[transition-state theory on r2SCAN+rVV10 with PBEsol's prefactor] single Au atom adsorbed at an A-type, square-microfaceted step of Pt(111) (remark: this method missed its lab check on barriers; the slab's magnetism may be an artefact; only a scale, as the barrier is under 3 kT): rate constant k(400 °C) per path for descent of the step by hopping = 7.2e+10 s⁻¹
[transition-state theory on RPBE with PBEsol's prefactor] single Hf atom adsorbed at an A-type, square-microfaceted step of Ti(0001) (remark: the same calculation in r2SCAN+rVV10 missed its lab check on barriers): rate constant k(25 °C) per path for descent of the step by hopping = 1.4e-13 s⁻¹, rate constant k(100 °C) per path for descent of the step by hopping = 1.4e-08 s⁻¹, rate constant k(250 °C) per path for descent of the step by hopping = 0.0069 s⁻¹, rate constant k(400 °C) per path for descent of the step by hopping = 10 s⁻¹
[transition-state theory on r2SCAN+rVV10] single Hf adatom at a close-packed step of Cu(100) (remark: this method missed its lab check on barriers; the adatom is metastable, as it's lower once it enters or rearranges the surface): rate constant k(25 °C) per path for descent of the step by hopping = 2.1e-11 s⁻¹, rate constant k(100 °C) per path for descent of the step by hopping = 9e-07 s⁻¹, rate constant k(250 °C) per path for descent of the step by hopping = 0.18 s⁻¹, rate constant k(400 °C) per path for descent of the step by hopping = 150 s⁻¹
[transition-state theory on RPBE] one Cu adatom at the triangular-microfaceted B step of the Ni(111) surface (remark: the same calculation in r2SCAN+rVV10 missed its lab check on barriers): rate constant k(25 °C) per path for descent of the step by hopping = 5200 s⁻¹, rate constant k(100 °C) per path for descent of the step by hopping = 270000 s⁻¹, rate constant k(250 °C) per path for descent of the step by hopping = 2.5e+07 s⁻¹, rate constant k(400 °C) per path for descent of the step by hopping = 3e+08 s⁻¹